First-principles data

optB86b-vdW on r2SCAN geometries gives interstitial Sn (Sn(i)) diffusion in palladium silicide (P-62m) (remark: not checked against measurements; a lower, disordered structure isn't counted) an activation energy for migration in the [001] direction of 2.77 eV, a 3D migration barrier of 2.92 eV and a solution energy at the highest saddle point, relative to bulk Sn of 3.47 eV. RPBE on r2SCAN geometries gives Li diffusion via vacancies in tantalum hemicarbide (P-3m1) (substitutional on the Ta site, paired with V_Ta) (remark: not checked against measurements; activation energies built on it missed their lab check) a migration barrier within the (001) plane of 3.56 eV, an upper bound on the 3D migration barrier of 5.86 eV and a highest transition-state energy among the impurity hops, referenced to the ground-state impurity–vacancy complex of 2.31 eV. RPBE on r2SCAN geometries predicts that Ni migration by the vacancy mechanism in Nb4N3 (I4/mmm) (on Nb's site, paired with a vacancy of Nb) (remark: not checked against measurements; a lower path may be missing; activation energies built on it missed their lab check) has a migration barrier within the (001) plane of 3.28 eV, an upper bound on the 3D migration barrier of 3.28 eV and a highest transition-state energy among the impurity hops, referenced to the ground-state impurity–vacancy complex of 0.68 eV. PBEsol on r2SCAN geometries gives Cd migration by the vacancy mechanism in W (Im-3m) (on W's site, paired with a vacancy of W) (remark: not checked against measurements) a 3D migration barrier of 1.95 eV, a highest transition-state energy among the impurity hops, referenced to the ground-state impurity–vacancy complex of 0.47 eV and an Eb(solute–vacancy), with Eb > 0 for attraction of 0.64 eV. RPBE predicts that diffusion of the Ni vacancy in bulk Pnma NiSi (remark: the same calculation in r2SCAN missed its lab check) has a migration energy barrier of 1.83 eV. DFT-r2SCAN gives interstitial Au (Au(i)) diffusion in CuAu-type In0.5Ga0.5As (an ordered alloy, path: the lowest for long-range travel within one plane, charge +1) (remark: not checked against measurements) an Em of 0.49 eV. DFT-PBEsol predicts that migration of the Pt(Co)–V(Co) pair in hcp cobalt (P63/mmc) (path: the lowest for long-range travel) has an Em of 1.20 eV. PBEsol on r2SCAN geometries predicts that In migration by the interstitial mechanism in VN (P-6m2) (remark: not checked against measurements) has a migration barrier within the (001) plane of 2.01 eV, a 3D migration barrier of 2.68 eV and a solution energy at the highest saddle point, relative to bulk In of 17.83 eV. DFT-r2SCAN predicts that interstitial Ta (Ta(i)) diffusion in niobium monocarbide (Fm-3m) (remark: not checked against measurements) has a 3D migration barrier of 0.59 eV, a solution energy at the highest saddle point, relative to bulk Ta of 10.61 eV, an E_int − E_min, with E_int for the true interstitial and E_min for the lowest-energy form, on a host site of 0.27 eV and a migration barrier for purely interstitial diffusion, without occupying a host lattice site of 0.38 eV. RPBE gives Si_W-V_W pair in tungsten disilicide (I4/mmm) (remark: the same calculation in r2SCAN missed its lab check on diffusion in compounds; a lower path may exist) an in-plane migration energy Em (⊥ c) of 4.38 eV, an Em (⊥ c) from the lowest metastable minimum on the path of 4.26 eV and a migration energy along the c axis of 6.28 eV. PBEsol on r2SCAN geometries gives Cr diffusion via vacancies in tantalum disilicide (P6222) (substitutional on the Ta site, paired with V_Ta) (remark: not checked against measurements; an upper bound; a lower path may be missing; activation energies built on it missed their lab check) an activation energy for migration in the [010] direction of 5.99 eV, an upper bound on the 3D migration barrier of 5.99 eV and a highest transition-state energy among the impurity hops, referenced to the ground-state impurity–vacancy complex of 5.99 eV. optB86b-vdW on r2SCAN geometries predicts that Be diffusion via vacancies in diniobium nitride (P-31m) (substitutional on the Nb site, paired with V_Nb) (remark: not checked against measurements; activation energies built on it missed their lab check) has a migration barrier within the (001) plane of 2.51 eV, an upper bound on the 3D migration barrier of 2.99 eV and a highest transition-state energy among the impurity hops, referenced to the ground-state impurity–vacancy complex of 2.51 eV. optB86b-vdW on r2SCAN geometries gives Sb diffusion via vacancies in nickel monoaluminide (Pm-3m) (initial configuration Sb on Ni site plus V(Ni), ground-state pair has Sb shifted to the Al site) (remark: not checked against measurements; an upper bound; activation energies built on it missed their lab check) a 3D migration barrier of 2.31 eV and a highest transition-state energy among the impurity hops, referenced to the ground-state impurity–vacancy complex of 1.15 eV. RPBE gives diffusion of the pair of substitutional Sb and a vacancy on Si sites along the Σ5 (310)[001] symmetric tilt grain boundary in fluorite NiSi2 (remark: not checked against measurements; a lower path may exist) a migration barrier Em, [001] direction of 1.61 eV, a migration barrier Em, [1-30] direction of 1.82 eV, an excess migration barrier over bulk for the easiest direction of 0.25 eV and a migration barrier in the easiest direction minus the bulk's, plus the segregation energy of -0.47 eV. RPBE gives diffusion of the pair of substitutional Ag and a vacancy on Al sites along the Σ5 (210)[001] symmetric tilt grain boundary in L12 Al3Sc (remark: not checked against measurements) a migration barrier Em, [001] direction of 0.73 eV, a migration barrier Em, [1-20] direction of 0.92 eV, an excess migration barrier over bulk for the easiest direction of -0.23 eV and a migration barrier in the easiest direction minus the bulk's, plus the segregation energy of -1.49 eV. optB86b-vdW on r2SCAN geometries predicts that Ge diffusion via vacancies in rhenium (P63/mmc) (substitutional on the Re site, paired with V_Re) (remark: not checked against measurements) has a 3D migration barrier of 1.73 eV, a highest transition-state energy among the impurity hops, referenced to the ground-state impurity–vacancy complex of 0.75 eV and an Eb(solute–vacancy), with Eb > 0 for attraction of 0.40 eV. optB86b-vdW on r2SCAN geometries gives In diffusion via vacancies in TiTaN2 (I41/amd) (ordered compound, not a random alloy, X_N–V_N pair (X = migrating atom)) (remark: not checked against measurements; activation energies built on it missed their lab check) an activation energy for migration in the [010] direction of 2.32 eV, an upper bound on the 3D migration barrier of 2.40 eV and a highest transition-state energy among the impurity hops, referenced to the ground-state impurity–vacancy complex of 1.19 eV. RPBE on r2SCAN geometries gives Cd diffusion via vacancies in zirconium carbide (Fm-3m) (substitutional on the Zr site, paired with V_Zr) (remark: not checked against measurements; an upper bound; a lower path may be missing; activation energies built on it missed their lab check) a 3D migration barrier of 5.01 eV and a highest transition-state energy among the impurity hops, referenced to the ground-state impurity–vacancy complex of 3.55 eV. DFT-r2SCAN gives Ga migration by the vacancy mechanism in CoSi2 (Fm-3m) (on Si's site, paired with a vacancy of Si) (remark: not checked against measurements; a structure wasn't relaxed in its final electronic state; a saddle isn't fully relaxed; an upper bound; activation energies built on it missed their lab check) a 3D migration barrier of 1.61 eV and a highest transition-state energy among the impurity hops, referenced to the ground-state impurity–vacancy complex of 1.16 eV. DFT-r2SCAN predicts that Re migration by the vacancy mechanism in W2C (P-31m) (on W's site, paired with a vacancy of W) (remark: not checked against measurements; activation energies built on it missed their lab check) has an activation energy for migration in the [001] direction of 2.77 eV, an upper bound on the 3D migration barrier of 3.16 eV and a highest transition-state energy among the impurity hops, referenced to the ground-state impurity–vacancy complex of 2.76 eV. RPBE on r2SCAN geometries predicts that Hf diffusion via vacancies in aluminum (Fm-3m) (substitutional on the Al site, paired with V_Al) (remark: not checked against measurements) has a 3D migration barrier of 1.33 eV, a highest transition-state energy among the impurity hops, referenced to the ground-state impurity–vacancy complex of 1.33 eV and an Eb(solute–vacancy), with Eb > 0 for attraction of 0.09 eV. DFT-PBEsol predicts that diffusion of the interstitial N along the Σ3 (112)[1-10] symmetric tilt grain boundary in CsCl-type RhAl (remark: not checked against measurements) has a migration barrier Em, [1-10] direction of 1.40 eV, a migration barrier Em, [11-1] direction of 1.77 eV, an excess migration barrier over bulk for the easiest direction of 1.28 eV and a migration barrier in the easiest direction minus the bulk's, plus the segregation energy of -0.72 eV. RPBE on r2SCAN geometries gives Mn migration by the vacancy mechanism in Ti3SiC2 (P63/mmc) (on Si's site, paired with a vacancy of Si) (remark: not checked against measurements; activation energies built on it missed their lab check) a migration barrier within the (001) plane of 0.77 eV and a highest transition-state energy among the impurity hops, referenced to the ground-state impurity–vacancy complex of 0.62 eV. optB86b-vdW on r2SCAN geometries gives Cr diffusion via vacancies in titanium diboride (P6/mmm) (substitutional on the Ti site, paired with V_Ti) (remark: not checked against measurements; activation energies built on it missed their lab check) a migration barrier within the (001) plane of 5.70 eV, an upper bound on the 3D migration barrier of 8.73 eV and a highest transition-state energy among the impurity hops, referenced to the ground-state impurity–vacancy complex of 5.20 eV. DFT-r2SCAN predicts that Ta migration by the vacancy mechanism in ScAl (Pm-3m) (on Sc's site, paired with a vacancy of Sc) (remark: not checked against measurements; activation energies built on it missed their lab check) has a 3D migration barrier of 1.89 eV and a highest transition-state energy among the impurity hops, referenced to the ground-state impurity–vacancy complex of 1.89 eV. RPBE on r2SCAN geometries predicts that Ge diffusion via vacancies in zirconium diboride (P6/mmm) (substitutional on the Zr site, paired with V_Zr) (remark: not checked against measurements; activation energies built on it missed their lab check) has a migration barrier within the (001) plane of 4.27 eV, an upper bound on the 3D migration barrier of 8.02 eV and a highest transition-state energy among the impurity hops, referenced to the ground-state impurity–vacancy complex of 4.27 eV. DFT-PBEsol predicts that diffusion of the interstitial H along the coherent interface of C54 TiSi2(001) with O-terminated α-quartz SiO2(0001) (lattice-matched with 1:1 surface cells at a relative rotation of 0.1°, SiO2 lattice strained -2.9% and -3.4%, lattice parameters ordered a < b < c) (remark: the same calculation in r2SCAN missed its lab check; an idealized interface) has a migration barrier Em, [110] direction of 0.61 eV, an activation energy for in-plane migration normal to [110] of 0.61 eV, an excess migration barrier over bulk for the easiest direction of 0.17 eV and a migration barrier in the easiest direction minus the bulk's, plus the segregation energy of -0.22 eV. DFT-PBEsol gives diffusion of the interstitial Cu along the Σ9 (221)[1-10] symmetric tilt grain boundary in rock-salt TiN (remark: not checked against measurements; a path might leave an antisite behind) a migration barrier Em, [11-4] direction of 4.73 eV, an excess migration barrier over bulk for the easiest direction of 0.49 eV and a migration barrier in the easiest direction minus the bulk's, plus the segregation energy of -5.99 eV. RPBE predicts that migration of the Zr(Ta)–V(Ta) pair in θ-tantalum nitride (path: the lowest for long-range travel) (remark: not checked against measurements) has an Em of 3.84 eV. optB86b-vdW on r2SCAN geometries predicts that Ag migration by the vacancy mechanism in V2AlC (P63/mmc) (on Al's site, paired with a vacancy of Al) (remark: not checked against measurements; activation energies built on it missed their lab check) has a migration barrier within the (001) plane of 0.74 eV and a highest transition-state energy among the impurity hops, referenced to the ground-state impurity–vacancy complex of 0.71 eV. DFT-r2SCAN gives interstitial Zn (Zn(i)) diffusion in zincblende aluminum arsenide (path: the lowest for long-range travel, charge +2) (remark: not checked against measurements) an Em of 0.59 eV, a migration volume ΔVm = ∂Em/∂P of -0.1 Å^3, a ∂Em/∂ε_biax in the (001) plane, tensile strain positive of 0 meV/%, a (∂Em/∂ε)_min over orientations, uniaxial stress along [110], tension positive of -4 meV/% and an upper limit over orientations of the slope of hopping barrier versus tensile strain, uniaxial loading along [110] of 5 meV/%. PBEsol on r2SCAN geometries gives Pd diffusion via vacancies in ruthenium aluminide (Pm-3m) (initial configuration Pd on Al site plus V(Al), ground-state pair has Pd shifted to the Ru site) (remark: not checked against measurements; a structure wasn't relaxed in its final electronic state; a lower, disordered structure isn't counted; an upper bound; activation energies built on it missed their lab check) a 3D migration barrier of 3.40 eV and a highest transition-state energy among the impurity hops, referenced to the ground-state impurity–vacancy complex of 1.19 eV.